First-principles data

Si₄Ti₃W (space group Pmm2) by PET-OMat-S (machine-learned potential) -> shear modulus (VRH average) 61.10 GPa, Hill Young's modulus E_H 162.0 GPa, Poisson's ratio from the Hill-averaged bulk and shear moduli 0.326, longitudinal acoustic velocity (polycrystalline average) 6.206 km/s, polycrystalline transverse sound velocity 3.157 km/s, θ_D from the mean sound velocity 428.1 K
B₅N₄P (space group I4̄m2) by SevenNet-l3i5 (machine-learned potential) (remark: doubtful: it relaxed to a cell whose proportions differ from the given one's by over 8%) -> shear modulus (VRH average) 202.4 GPa, Hill Young's modulus E_H 511.5 GPa, elastic constant C11 692.3 GPa, elastic constant C12 101.8 GPa, elastic constant C13 260.1 GPa, elastic constant C33 627.6 GPa
Na2ZrF6 (space group P-31m) by DFT-PBEsol -> shear modulus (VRH average) 22.65 GPa, Hill Young's modulus E_H 57.72 GPa, elastic constant C11 64.31 GPa, elastic constant C12 25.02 GPa, elastic constant C13 34.71 GPa, elastic constant C33 67.68 GPa
Ag₂HgSe₄ (space group I4₁/a) by optB88-vdW -> shear modulus (VRH average) 8.17 GPa, Hill Young's modulus E_H 22.80 GPa, elastic constant C11 50.29 GPa, elastic constant C12 42.05 GPa, elastic constant C13 23.58 GPa, elastic constant C33 52.85 GPa
SnZn₃ (space group R3̄m) by PET-OMat-S (machine-learned potential) -> shear modulus (VRH average) 20.47 GPa, Hill Young's modulus E_H 54.28 GPa, elastic constant C11 83.69 GPa, elastic constant C12 55.93 GPa, elastic constant C13 15.11 GPa, elastic constant C33 128.1 GPa
As₄BeGe₂Zn (space group I4̄) by PET-OMat-S (machine-learned potential) -> shear modulus (VRH average) 42.31 GPa, Hill Young's modulus E_H 103.6 GPa, elastic constant C11 101.5 GPa, elastic constant C12 43.37 GPa, elastic constant C13 42.45 GPa, elastic constant C33 103.6 GPa
BaIKO₆Sr (space group R3) by DFT-PBEsol -> shear modulus (VRH average) 22.22 GPa, Hill Young's modulus E_H 57.51 GPa, elastic constant C11 73.89 GPa, elastic constant C12 20.35 GPa, elastic constant C13 36.04 GPa
Co₂FeZn (space group P4/mmm) by PET-OMat-S (machine-learned potential) -> shear modulus (VRH average) 64.74 GPa, Hill Young's modulus E_H 171.0 GPa, elastic constant C11 276.7 GPa, elastic constant C12 61.15 GPa, elastic constant C13 144.7 GPa, elastic constant C33 179.7 GPa
BaB2HfO6 (space group R-3) by PET-MAD-S 1.6 (machine-learned potential) -> shear modulus (VRH average) 38.51 GPa, Hill Young's modulus E_H 102.2 GPa, elastic constant C11 241.7 GPa, elastic constant C12 75.32 GPa, elastic constant C13 70.51 GPa, elastic constant C33 88.13 GPa
PtRu (space group P4/mmm) by PET-OMAD-S (machine-learned potential) -> shear modulus (VRH average) 162.6 GPa, Hill Young's modulus E_H 413.4 GPa, highest Γ-point phonon frequency of the simulation cell 206.5 cm⁻¹, enthalpy of mixing ΔH_mix with respect to pure Fm3̄m platinum and Fm3̄m ruthenium 23.59 meV atom⁻¹, Poisson's ratio from the Hill-averaged bulk and shear moduli 0.271, longitudinal acoustic velocity (polycrystalline average) 5.454 km/s
FeInIrTi (space group F4̄3m) by PET-OMat-S (machine-learned potential) -> shear modulus (VRH average) 73.56 GPa, Hill Young's modulus E_H 192.0 GPa, elastic constant C11 235.1 GPa, elastic constant C12 128.9 GPa, elastic constant C44 91.51 GPa, Poisson's ratio from the Hill-averaged bulk and shear moduli 0.305
ZrIrGa5 (space group P4/mmm) by PET-OMat-S (machine-learned potential) -> shear modulus (VRH average) 48.40 GPa, Hill Young's modulus E_H 126.5 GPa, elastic constant C11 181.3 GPa, elastic constant C12 57.80 GPa, elastic constant C13 77.07 GPa, elastic constant C33 197.6 GPa
AuO₂Sc (space group R3̄m) by PET-OMAD-S (machine-learned potential) -> shear modulus (VRH average) 38.85 GPa, Hill Young's modulus E_H 107.2 GPa, elastic constant C11 204.8 GPa, elastic constant C12 81.20 GPa, elastic constant C13 115.5 GPa, elastic constant C33 373.1 GPa
Na₂SSe₅Tl₂ (space group Cm) by PET-MAD-S 1.6 (machine-learned potential) (remark: doubtful: it relaxed to a cell whose proportions differ from the given one's by over 8%) -> shear modulus (VRH average) 9.59 GPa, Hill Young's modulus E_H 24.49 GPa, highest Γ-point phonon frequency of the simulation cell 338.6 cm⁻¹, Poisson's ratio from the Hill-averaged bulk and shear moduli 0.276, longitudinal acoustic velocity (polycrystalline average) 2.478 km/s, polycrystalline transverse sound velocity 1.378 km/s
CuMgZn (space group Pm) by PET-MAD-S 1.6 (machine-learned potential) (remark: doubtful) -> shear modulus (VRH average) 30.35 GPa, Hill Young's modulus E_H 80.67 GPa, Poisson's ratio from the Hill-averaged bulk and shear moduli 0.329, longitudinal acoustic velocity (polycrystalline average) 4.552 km/s, polycrystalline transverse sound velocity 2.299 km/s, θ_D from the mean sound velocity 312.8 K
Ba3CaP4As4 (space group Cm) by MACE-MPA-0 (machine-learned potential) (remark: doubtful: it relaxed to a cell whose proportions differ from the given one's by over 8%) -> shear modulus (VRH average) 17.34 GPa, Hill Young's modulus E_H 45.38 GPa, highest Γ-point phonon frequency of the simulation cell 302.9 cm⁻¹, mixing enthalpy with respect to P21/m BaPAs and P21/m CaPAs 23.71 meV atom⁻¹, Poisson's ratio from the Hill-averaged bulk and shear moduli 0.309, longitudinal acoustic velocity (polycrystalline average) 3.729 km/s